Calculated properties

1. TaWMoP₃ (R3): r²SCAN+D3(BJ)-ATM volume per atom 14.7 Å3/atom
2. Ti₄NiAu (P4/mmm): DFT-PBEsol volume per atom 15.3 Å3/atom